the reaction Al(EtCp)I2* → Al(EtCp)I* + I* on Al/Ir-terminated IrAl(110) by optB88-vdW//rev-vdW-DF2 (remark: this method puts whole depositions too far uphill) → reaction energy at infinite separation of the adsorbed species -0.36 eV
monoclinic ZrO2, K substitutional on Zr by r²SCAN with HSE06 band edges + a polaron self-interaction correction (remark: a charge may not be stable; the host's gap may be too narrow; the carriers probably lie mostly on the host's atoms) → trap level E_t − E_v (2-/3-) 1.71 eV, trap depth E_c − E_t (2-/3-) 3.49 eV